{"formula": "SrPtIn₂", "sg": "Cmcm", "xc": "DFT-PBEsol", "remark": "doubtful: it includes the strain energy of another functional's geometry", "heat of formation [eV per atom]": -0.7}
{"formula": "hunchunite (Au₂Pb)", "xc": "DFT-PBE", "length of lattice vector a [Å]": 8.130, "experimental value": "a = 7.91 Å (C15 (Cu2Mg type))"}